Calculated properties

orthorhombic YPdGeSi (space group Cmcm), (010) plane strained biaxially by +1.5% / r²SCAN / first-shell Si bond distance (max.): 2.429 Å / strain component in the direction normal to (010): -1.751 %
hexagonal CdSe (space group P6<sub>3</sub>/mmc), C2/m starting geometry / rev-vdW-DF2 / bulk modulus: 51 GPa [experiment: CdSe (P63mc): bulk modulus = 53 GPa]